With HSE06 hybrid DFT, we obtain for a (100)-oriented Hg2CuBS4 surface (space group I-4) (8.2 Å slab) (remark: doubtful: a missing or small moment may come from starting with too little spin, or none) a workfunction of 5.53 eV.
With r2SCAN meta-GGA, we obtain for the (10-10) surface of LaPtPdIn (space group P63mc) (12.0 Å film) a workfunction of 3.35 eV.